Calculated properties

Crystal & Space group & Case & Method & Theoretical smallest direct gap [eV] \\
\hline
ZnCdSn$_{3}$O$_{8}$ & Cm, No. 8 & uniaxial strain ε = +0.5% along [010] & PBEsol+D3(BJ) & 1.145 \\
Sc$_{2}$CuAgSe$_{4}$ & Cm, No. 8 & - & hybrid DFT (HSE06) & 1.873 \\